Task: estimate the r2SCAN meta-GGA result for the F-O pair (F off-centre on a vacant Si site and O off-centre on a vacant Ni site) in NiSi (Pnma, orthorhombic) (MnP-type structure, 96-site supercell) (remark: not checked against measurements; may include binding to the vacancies beside the guests; the two sharing one site, which wasn't tried, may be lower; the interaction reaches far, so further shells and periodic images may matter; only an order of magnitude, with no vibrational entropy).
Answer: log10 of the equilibrium pairing constant (the pairs' concentration over the product of the lone atoms', all per host atom, in dilute solution at 100 °C) 13.7 and log10 of the equilibrium pairing constant (the pairs' concentration over the product of the lone atoms', all per host atom, in dilute solution at 400 °C) 7.8

Task: estimate the PBEsol on rescaled r2SCAN geometries result for the F-F pair (F off-centre on a vacant Al site) in Al (Fm-3m) (108-site supercell) (remark: not checked against measurements; may include binding to the vacancy beside F; the two sharing one site, which wasn't tried, may be lower; the interaction reaches far, so further shells and periodic images may matter; only an order of magnitude, with no vibrational entropy).
Answer: log10 of the equilibrium pairing constant (the pairs' concentration over the product of the lone atoms', all per host atom, in dilute solution at 100 °C) 11.2

Q: What does r2SCAN meta-GGA give for a pair of substitutional titanium (replacing aluminum) and interstitial oxygen atoms in RuAl (Pm-3m, cubic) (CsCl-type structure, 108-site supercell) (remark: not checked against measurements; only an order of magnitude, with no vibrational entropy)?
A: The log10 of the equilibrium pairing constant (the pairs' concentration over the product of the lone atoms', all per host atom, in dilute solution at 100 °C) is 3.9 and the log10 of the equilibrium pairing constant (the pairs' concentration over the product of the lone atoms', all per host atom, in dilute solution at 400 °C) is 2.5.

Q: What does r2SCAN meta-GGA give for the Al_Cu–Co_Cu defect pair in Cu (Fm-3m, cubic) (108-atom host supercell) (remark: not checked against measurements; a lower filling of the d orbitals may be missing; only an order of magnitude, with no vibrational entropy)?
A: The log10 of the equilibrium pairing constant (the pairs' concentration over the product of the lone atoms', all per host atom, in dilute solution at 100 °C) is 1.9 and the log10 of the equilibrium pairing constant (the pairs' concentration over the product of the lone atoms', all per host atom, in dilute solution at 400 °C) is 1.8.